{"compound": "Zr2AlN (zirconium aluminum nitride)", "space_group": "No. 194", "system": "(10-10) face, 8.4 Å slab", "method": "AM05", "E_vac − EF [eV]": 3.30}
{"compound": "Sc-Pb compound Sc2Pb", "space_group": "No. 194", "system": "(10-10) face, 8.9 Å slab", "method": "PBE", "E_vac − EF [eV]": 3.55}